We ran DFT-r2SCAN on GeSiO4 (space group #187) and found that its lattice constant a is 5.415 Å, its length of lattice vector c is 8.838 Å, its calculated density is 2.438 g/cm^3, its ⟨dNN⟩ is 1.630 Å, its minimum distance from Ge to its nearest neighbors is 1.712 Å and its longest Ge bond length in the first coordination shell is 1.713 Å.
We ran DFT-PBEsol on ZrHfSi2O8 (space group #119) and found that its lattice constant a is 6.590 Å, its length of lattice vector c is 5.973 Å, its calculated density is 5.812 g/cm^3, its ⟨dNN⟩ is 1.713 Å, its minimum distance from O to its nearest neighbors is 1.632 Å and its longest O bond length in the first coordination shell is 1.633 Å.
We ran DFT-PBEsol on Co6MoTa (space group #187) (under 2.5 GPa pressure) and found that its lattice constant a is 5.051 Å, its length of lattice vector c is 4.047 Å, its calculated density is 11.71 g/cm^3, its ⟨dNN⟩ is 2.444 Å and its mean distance d_avg of the 12 nearest atoms from the Ta site is 2.534 Å.
We ran DFT-PBE on Ni3PtSi4 (space group #146) (biaxial ε∥ = -1.5%, (0001) plane) and found that its lattice constant a is 6.462 Å, its length of lattice vector c is 8.155 Å, its calculated density is 8.168 g/cm^3, its ⟨dNN⟩ is 2.383 Å, its minimum distance from Pt to its nearest neighbors is 2.478 Å and its longest Pt bond length in the first coordination shell is 2.852 Å.